Relaxed structures from a DFT study of a Ga vacancy near the interface of Al2SiO5 on GaN(0001)

They can include metastable forms and reference structures, such as a clean host or a free molecule. Learned potentials proposed many of the starting structures, and made any amorphous part.

A periodic cell (Al60Ga149H8N150O152Si30, charge -2, net moment 1 μB), relaxed in HSE06:
549
Lattice="11.037 11.47 0 -11.92 11.47 0 0.5053 -0.5656 23.5528" pbc="T T T"
N -1.226 7.847 0.046
N 4.183 9.411 0.008
N 0.468 1.669 0.073
N 2.684 3.984 0.086
N -3.413 5.552 0.079
N -4.27 8.622 0.073
N 7.261 8.617 0.068
N -10.489 10.143 0.065
N 0.997 10.144 0.054
N -2.107 10.877 0.082
N 9.387 10.875 0.102
N -8.344 12.411 0.051
N 3.131 12.409 0.059
N 0.022 13.131 0.072
N 2.254 15.438 0.109
N -3.826 17.028 0.101
N -1.627 19.318 0.092
Ga -3.467 12.198 0.493
Ga 8.006 12.186 0.513
Ga 4.941 12.946 0.476
Ga -6.546 12.977 0.511
Ga 1.43 5.383 0.579
Ga -1.596 6.016 0.586
Ga -4.786 6.828 0.628
Ga 0.622 8.314 0.607
Ga -5.648 9.847 0.583
Ga 5.841 9.819 0.61
Ga 2.846 10.512 0.623
Ga -8.673 10.575 0.615
Ga -4.351 15.214 0.553
Ga 7.129 15.205 0.556
Ga -7.444 15.988 0.595
Ga 4.071 15.982 0.583
Ga 0.983 16.768 0.65
Ga -2.037 17.478 0.638
Ga 3.187 19.01 0.553
Ga -0.786 3.019 0.658
Ga -2.54 9.074 0.71
Ga -11.814 11.394 0.735
Ga -0.325 11.365 0.721
Ga -9.688 13.695 0.696
Ga 1.802 13.657 0.703
Ga -1.236 14.465 0.654
Ga -5.199 18.332 0.655
Ga 0.149 19.808 0.681
Ga -2.975 20.56 0.75
N -3.881 3.745 2.526
N -5.639 9.889 2.546
N -3.454 12.163 2.481
N 8.034 12.164 2.499
N -6.525 12.923 2.49
N 4.96 12.919 2.479
N -4.32 15.213 2.523
N -0.786 2.987 2.605
N 1.424 5.31 2.556
N -1.657 6.043 2.562
N -4.758 6.813 2.588
N -7.864 7.568 2.551
N 0.562 8.331 2.565
N -2.536 9.103 2.635
N 5.878 9.893 2.574
N -8.724 10.629 2.575
N 2.757 10.627 2.588
N -0.347 11.379 2.642
N -9.628 13.677 2.623
N 1.849 13.669 2.63
N -1.231 14.45 2.602
N -7.404 15.975 2.553
N 4.071 15.971 2.56
N 0.988 16.77 2.6
N -2.085 17.512 2.593
N -5.183 18.284 2.599
N 0.125 19.81 2.612
N 3.647 7.56 2.744
N -11.822 11.387 2.653
N -2.962 20.573 2.665
Ga -2.564 2.474 3.174
Ga 2.743 4.031 3.181
Ga -0.322 4.786 3.195
Ga -3.425 5.531 3.175
Ga -6.53 6.29 3.173
Ga 4.935 6.315 3.182
Ga 1.923 7.081 3.204
Ga -1.188 7.82 3.207
Ga -4.319 8.597 3.199
Ga 7.156 8.598 3.229
Ga -7.402 9.347 3.187
Ga 4.085 9.312 3.153
Ga -10.477 10.125 3.25
Ga 1.013 10.1 3.225
Ga -2.126 10.896 3.217
Ga 9.35 10.905 3.238
Ga -5.206 11.666 3.173
Ga 6.275 11.662 3.183
Ga -8.28 12.412 3.202
Ga 3.207 12.389 3.196
Ga -3.011 13.939 3.175
Ga -6.091 14.712 3.165
Ga 5.393 14.694 3.161
Ga 2.313 15.466 3.199
Ga -0.774 16.234 3.224
Ga -3.874 17.001 3.19
Ga 1.445 18.535 3.246
Ga -1.642 19.29 3.249
Ga 0.53 1.715 3.255
Ga 0.089 13.165 3.252
N -2.552 2.469 5.137
N -3.43 5.529 5.141
N -6.531 6.294 5.136
N -5.199 11.656 5.137
N -2.995 13.936 5.136
N -6.083 14.699 5.128
N 5.394 14.705 5.128
N 0.541 1.7 5.204
N 2.746 3.997 5.152
N -0.334 4.763 5.154
N 4.978 6.27 5.173
N 1.847 7.061 5.197
N -1.214 7.835 5.168
N -4.324 8.598 5.157
N 7.166 8.595 5.184
N -7.408 9.356 5.153
N 4.085 9.383 5.174
N -10.489 10.126 5.198
N 0.988 10.123 5.186
N -2.116 10.895 5.169
N 9.369 10.896 5.187
N 6.286 11.665 5.152
N -8.288 12.407 5.163
N 3.192 12.414 5.165
N 0.097 13.168 5.202
N 2.304 15.465 5.162
N -0.771 16.23 5.171
N -3.861 16.995 5.152
N 1.429 18.537 5.192
N -1.646 19.302 5.197
Ga 3.647 7.574 5.733
Ga 0.096 -0.081 5.835
Ga 2.313 2.223 5.806
Ga -0.789 2.988 5.78
Ga -3.879 3.741 5.76
Ga 4.514 4.513 5.776
Ga 1.432 5.283 5.787
Ga -1.655 6.043 5.761
Ga -4.767 6.803 5.76
Ga 6.715 6.8 5.783
Ga -7.832 7.571 5.797
Ga 0.557 8.341 5.818
Ga -2.55 9.1 5.782
Ga 8.927 9.104 5.806
Ga -5.647 9.87 5.785
Ga 5.829 9.874 5.796
Ga -8.722 10.627 5.822
Ga 2.761 10.621 5.813
Ga -0.342 11.377 5.82
Ga -3.435 12.162 5.79
Ga 8.043 12.168 5.799
Ga -6.526 12.93 5.777
Ga 4.951 12.928 5.781
Ga 1.873 13.681 5.808
Ga -1.231 14.447 5.787
Ga -4.322 15.21 5.765
Ga 4.073 15.982 5.769
Ga 0.995 16.743 5.798
Ga -2.098 17.508 5.782
Ga 0.117 19.817 5.835
N -0.783 2.981 7.737
N -3.878 3.737 7.72
N 4.502 4.507 7.735
N 1.435 5.273 7.744
N -1.648 6.042 7.713
N -4.775 6.801 7.716
N 6.714 6.802 7.738
N -7.833 7.567 7.745
N 3.647 7.567 7.723
N -2.55 9.097 7.743
N -5.654 9.872 7.742
N -3.424 12.161 7.743
N -6.537 12.934 7.729
N 4.941 12.936 7.735
N -1.224 14.45 7.74
N -4.319 15.205 7.723
N 4.062 15.985 7.726
N 0.995 16.748 7.748
N -2.086 17.511 7.728
N 0.089 -0.09 7.803
N 2.305 2.207 7.782
N 0.564 8.364 7.782
N 8.935 9.1 7.762
N 5.834 9.876 7.759
N -8.732 10.62 7.79
N 2.744 10.623 7.791
N -0.355 11.378 7.793
N 8.057 12.164 7.753
N 1.863 13.679 7.784
N 0.128 19.832 7.789
Ga -0.325 4.765 8.347
Ga -3.425 5.538 8.297
Ga -5.204 11.669 8.34
Ga 6.276 11.67 8.349
Ga -3.867 17.006 8.31
Ga 0.523 1.704 8.39
Ga -2.541 2.479 8.371
Ga 2.751 4.009 8.388
Ga -6.533 6.283 8.396
Ga 4.94 6.289 8.383
Ga 1.896 7.064 8.366
Ga -1.203 7.827 8.352
Ga -4.324 8.583 8.351
Ga 7.156 8.586 8.368
Ga -7.409 9.331 8.422
Ga 4.069 9.326 8.41
Ga -2.129 10.869 8.414
Ga 9.349 10.875 8.428
Ga -8.28 12.399 8.405
Ga 3.198 12.393 8.407
Ga 0.082 13.168 8.386
Ga -2.985 13.946 8.37
Ga -6.098 14.721 8.361
Ga 5.381 14.721 8.358
Ga 2.313 15.476 8.388
Ga -0.766 16.231 8.355
Ga 1.448 18.531 8.388
Ga -1.646 19.298 8.366
Ga -10.49 10.143 8.474
Ga 0.99 10.14 8.463
N -3.406 5.55 10.226
N -3.844 17.016 10.238
N -2.529 2.495 10.335
N -0.313 4.757 10.302
N 1.895 7.056 10.308
N -1.172 7.814 10.292
N -4.339 8.57 10.293
N 7.143 8.572 10.312
N -5.21 11.698 10.265
N 6.27 11.703 10.276
N -2.97 13.962 10.333
N -6.104 14.736 10.31
N 5.372 14.74 10.307
N -0.752 16.225 10.308
N 1.452 18.527 10.322
N -1.614 19.284 10.305
N 0.503 1.696 10.359
N 2.738 4.007 10.36
N -6.541 6.261 10.358
N 4.939 6.259 10.353
N -7.411 9.3 10.376
N 4.07 9.3 10.375
N -2.17 10.859 10.398
N 9.307 10.865 10.409
N -8.281 12.389 10.378
N 3.196 12.388 10.382
N 0.062 13.164 10.355
N 2.298 15.476 10.359
N -10.504 10.175 10.492
N 0.976 10.173 10.485
Ga -3.881 3.797 10.845
Ga -1.648 6.042 10.84
Ga -2.089 17.51 10.849
Ga 2.287 2.209 10.883
Ga 1.43 5.307 10.947
Ga -4.76 6.779 10.88
Ga 6.716 6.777 10.883
Ga 0.583 8.323 10.932
Ga -5.635 9.885 10.889
Ga 5.84 9.888 10.9
Ga -6.516 12.94 10.932
Ga 4.959 12.942 10.934
Ga 1.845 13.675 10.883
Ga -4.321 15.264 10.851
Ga 0.138 19.795 10.945
Ga -0.778 3.012 10.972
Ga 4.497 4.51 11.035
Ga -2.569 9.018 10.988
Ga 8.909 9.024 11.005
Ga -0.434 11.407 11.039
Ga -3.48 12.186 10.952
Ga 7.996 12.192 10.968
Ga -1.219 14.475 10.972
Ga 4.057 15.978 11.04
Ga 0.991 16.772 10.954
Ga -7.843 7.524 11.106
Ga 3.635 7.522 11.098
Ga -8.665 10.596 11.105
Ga 2.814 10.59 11.108
Ga 11.039 11.414 11.051
H -2.463 8.649 12.472
H -2.885 20.143 12.492
O -5.486 10.337 12.604
O 6.002 10.35 12.614
O 2.233 2.092 12.745
O -3.912 3.837 12.692
O -1.687 5.675 12.686
O -4.631 6.41 12.668
O 0.953 8.181 12.745
O 1.784 13.568 12.746
O -4.345 15.298 12.7
O -2.124 17.14 12.694
O -5.069 17.875 12.671
O 1.177 5.456 12.849
O -3.577 12.555 12.822
O 7.897 12.572 12.839
O -6.463 13.291 12.793
O 5.003 13.299 12.793
O 0.503 19.648 12.758
O -0.407 0.39 12.905
O -0.372 3.165 12.88
O 4.16 4.158 12.909
O 3.555 7.07 12.876
O 3.287 10.44 12.88
O -8.191 10.451 12.874
O -0.84 11.849 12.893
O -0.816 14.627 12.881
O 3.711 15.636 12.911
O 0.741 16.925 12.855
O 3.109 18.552 12.883
Al -4.808 13.732 13.409
Al 6.657 13.746 13.411
Al 0.613 1.783 13.51
Al -0.344 4.839 13.482
Al -3.283 5.433 13.492
Al 0.17 13.245 13.514
Al -0.779 16.301 13.48
Al -3.723 16.903 13.498
Al -8.053 13.713 13.596
Al 3.415 13.708 13.604
Al 2.151 6.645 13.783
Al 1.703 18.126 13.787
Al -2.421 11.651 13.872
Al 9.05 11.683 13.909
O -3.343 10.089 13.982
O 8.137 10.112 14.009
Si -5.026 10.07 14.084
Si 6.451 10.085 14.099
Si 0.55 8.809 14.177
Si 0.103 20.288 14.186
Al -5.119 7.037 14.272
Al 6.364 7.042 14.275
Si 4.275 4.763 14.439
O -10.146 10.199 14.436
O 1.331 10.191 14.444
Si -8.613 10.8 14.371
Si 2.865 10.791 14.378
Si 3.828 16.234 14.442
O -0.988 8.886 14.453
O -1.43 20.361 14.482
O -3.348 7.038 14.606
O -5.531 8.641 14.609
O 5.957 8.648 14.612
O -8.459 12.367 14.639
O 2.999 12.361 14.634
O -3.783 18.514 14.605
O 5.555 5.605 14.826
Al -2.642 8.636 14.835
Al 8.828 8.649 14.846
O 5.111 17.071 14.827
O -2.712 4.484 14.858
O -3.162 15.958 14.872
O 2.947 5.503 15.087
O 1.151 7.527 15.068
O -4.796 13.855 15.081
O 6.627 13.892 15.078
O -7.82 14.72 15.126
O 3.63 14.725 15.131
O 2.507 16.988 15.095
O 0.704 19.005 15.078
O 0.783 1.695 15.178
O -5.44 11.17 15.157
O 6.029 11.18 15.174
O 0.332 13.171 15.188
O -0.282 5.251 15.257
O -0.717 16.706 15.254
O -2.204 12.21 15.454
O 9.256 12.251 15.49
O -7.928 10.274 15.823
O 3.551 10.28 15.835
Si -1.709 4.753 16.018
Si -2.143 16.219 16.018
Al 0.117 6.741 16.444
O -2.866 9.275 16.387
O 8.607 9.254 16.411
Al -0.345 18.222 16.441
Al 1.058 0.806 16.568
Al -6.306 11.081 16.642
Al 0.629 12.271 16.568
Si -5.245 13.885 16.573
Si 6.202 13.902 16.578
Al 5.178 11.107 16.671
Al -8.298 13.854 16.729
O -1.361 3.353 16.806
O -6.609 12.968 16.823
O 4.832 12.992 16.83
Al 3.164 13.877 16.753
O -1.809 14.828 16.83
O 1.78 3.501 16.927
O -10.707 10.561 16.868
O 0.787 10.561 16.885
O 1.338 14.973 16.948
O -2.2 17.576 16.943
Al 2.785 5.033 16.976
O -1.782 6.093 16.958
Al -2.429 12.792 17.009
Al 9.027 12.87 17.047
Al 2.342 16.516 16.965
O -5.332 15.331 17.219
O 6.14 15.351 17.226
O -9.231 12.434 17.284
O 2.243 12.443 17.301
O 1.47 6.175 17.438
O -0.323 8.15 17.369
Al -8.822 10.627 17.375
Al 2.661 10.62 17.39
O 1.027 17.65 17.415
O -0.754 19.618 17.41
O 7.281 13.043 17.509
O -4.137 13.07 17.531
Al 0.243 3.222 17.659
O 3.881 6.513 17.673
O 6.738 6.722 17.677
Al -0.207 14.692 17.668
O 3.45 18.079 17.689
O 3.996 3.837 17.756
O -4.764 6.747 17.756
Si -3.335 9.689 17.816
Si 8.143 9.707 17.834
O -4.945 10.129 17.76
O 6.536 10.147 17.784
O 3.555 15.358 17.754
O -0.156 1.377 17.865
O -0.618 12.84 17.864
Si 0.407 9.397 17.971
Si -0.046 20.894 17.978
O 2.032 9.019 18.191
O -9.451 9.051 18.194
O -7.269 10.79 18.195
O 4.21 10.797 18.215
O -2.553 11.18 18.234
O 8.923 11.187 18.24
Al -3.48 18.192 18.214
Al -3.039 6.693 18.253
Si 5.338 6.845 18.449
Si -6.159 6.893 18.528
Al 2.446 7.29 18.504
Al 1.975 18.791 18.452
Al -6.375 15.506 18.594
Al 5.11 15.553 18.608
O -3.028 8.425 18.778
O 8.445 8.429 18.794
O -0.16 4.066 19.105
O 4.949 8.259 19.092
O -0.6 15.552 19.118
Al 5.409 9.97 19.206
Al -6.042 10.061 19.217
O -0.234 10.177 19.193
O -0.669 21.684 19.201
O -2.29 2.493 19.289
O -2.643 5.256 19.268
O -6.506 8.307 19.253
Al -1.163 11.6 19.256
Al 10.299 11.634 19.256
O -3.062 16.776 19.258
Al -4.382 13.186 19.394
Al 7.106 13.198 19.398
O 5.412 5.559 19.513
O -2.762 14.012 19.466
Si -1.7 4.025 19.628
O -5.725 14.261 19.645
O 5.759 14.293 19.645
O 4.911 17.058 19.561
Si -2.138 15.55 19.65
O -4.873 11.547 19.959
O 6.67 11.574 20.027
O 1.623 18.417 20.05
O 2.066 6.94 20.106
O -0.797 0.882 20.92
O -1.227 12.369 20.896
O 5.396 9.922 21.034
O -6.166 10.033 21.086
O -1.356 3.698 21.241
O 1.424 2.566 21.313
O 2.306 4.739 21.277
O -0.042 5.92 21.302
O -2.146 7.423 21.297
O 6.414 7.482 21.314
O -3.486 9.885 21.346
O -10.18 11.097 21.325
O 1.28 11.063 21.308
O -4.259 13.414 21.349
O 7.269 13.542 21.316
O 0.986 14.028 21.335
O -1.763 15.281 21.277
O 1.88 16.191 21.336
O -2.507 18.75 21.323
Al 5.72 5.884 21.431
O -5.172 7.523 21.377
O -8.571 9.034 21.383
O 2.946 9.032 21.396
O 8.076 9.835 21.355
O -7.312 14.125 21.421
O 4.177 14.121 21.419
Al -5.842 5.892 21.529
Si 2.519 6.362 21.544
O 4.125 6.674 21.512
O 0.251 8.6 21.458
Si -4.768 10.824 21.486
Si 6.764 10.751 21.478
Al -2.479 13.611 21.53
Si -5.678 14.4 21.525
Si 5.812 14.433 21.512
O -5.178 15.931 21.471
O 6.231 15.983 21.508
O -0.113 17.505 21.512
Si 1.942 17.824 21.511
O 3.579 18.159 21.525
O -0.21 20.119 21.477
Al -2.028 2.094 21.611
Al 0.44 4.258 21.575
Al -6.893 8.445 21.572
Al 0.036 15.693 21.622
Al 7.955 8.127 21.722
Al -3.6 8.179 21.736
Al 0.837 1.001 21.769
Al 3.036 3.238 21.792
Si -0.651 7.287 21.827
Al 4.597 8.432 21.788
Si -9.967 9.597 21.845
Si 1.523 9.556 21.838
Al 0.4 12.442 21.77
Al 2.615 14.675 21.819
Si -1.033 18.785 21.893
H -2.955 4.994 22.613
H -1.585 10.226 22.619
H 9.884 10.228 22.639
H -7.892 11.845 22.586
H 3.572 11.806 22.595
H -3.368 16.488 22.636
N 2.096 6.486 23.211
N 6.768 11.158 23.228
N -4.766 11.137 23.264
N 5.664 5.569 23.393
N -2.457 13.409 23.429
N -5.607 14.164 23.422
N 5.879 14.163 23.415
N 1.868 17.995 23.396
N -2.011 1.922 23.479
N 0.201 4.16 23.512
N -6.016 5.724 23.55
N -6.868 8.752 23.524
N -0.225 15.639 23.543
